We ran LDA on Cd₅SeTe₄ (space group #44) and found that its hole conductivity effective mass (directional harmonic mean) is 0.142 m0.

When corderoite (Hg3S2Cl2) (space group I213) is calculated with r2SCAN, the lowest zone-center optical phonon frequency (negative if imaginary) is 26.13 cm⁻¹.

When NbNiSi (space group F-43m) is calculated with LDA (remark: doubtful), the density of states within about 0.4 eV of the Fermi energy is 0.861 states/eV per atom.

When Al₂AsGaN₄ (space group #111) is calculated with SevenNet-l3i5 (machine-learned potential), the average volume per atom is 12 Å³ per atom.

We ran PBE on Sb₂Zr (space group #70) (ε_biax = -1.5% in the (100) plane) and found that its density of states within about 0.2 eV of the Fermi energy is 0.641 states/eV per atom and its half-trace of the in-plane stress tensor (compression negative) is -2.632 GPa.

We ran PBEsol on Al₂B₃GaP₆ (space group #156) and found that its average volume per atom is 16 Å³ per atom.

We ran PBE on a sheet of TlI (+3% biaxial strain in its plane) and found that its energy difference ΔE with respect to the unstrained lattice is 8.333 meV per atom and its average in-plane stress (tensile positive) is 0.632 N/m.

When SnGe2Si7 (space group R3m) is calculated with LAK, the electron effective mass is 0.29 m0.